DFT results

r2SCAN predicts that Cu2SiS3 in Cmc21, orthorhombic has a K/G of 2.22, a v_l of 5.95 km/s, a v_t of 3.16 km/s, an average sound speed v_avg of 3.53 km/s, a Θ_D of 405 K and a minimum lattice thermal conductivity κ_min of 1.0 W m-1 K-1.
r2SCAN predicts that Co3PdPt4 in Cmmm, orthorhombic (remark: metallic, and in good metals electrons carry most of the heat) has a K/G of 2.26, a v_l of 4.63 km/s, a v_t of 2.44 km/s, an average sound speed v_avg of 2.73 km/s, a Θ_D of 338 K and a minimum lattice thermal conductivity κ_min of 0.92 W m-1 K-1.